Simulation summary

PBE0-D3(BJ) gives the gas-phase reaction V(OMe)4 → V(OMe)3 + OMe a V-O bond length to the leaving ligand in the reactant of 1.772 Å, a summed Wiberg-Mayer bond order to the departing ligand of 0.93, a relaxed bond stiffness (inverse compliance) of the bond being cleaved of 389 N/m, a Σq_Bader over the atoms of the leaving ligand, reactant state of -0.54 e and an electronic dissociation energy to frozen fragments of 390 kJ mol⁻¹.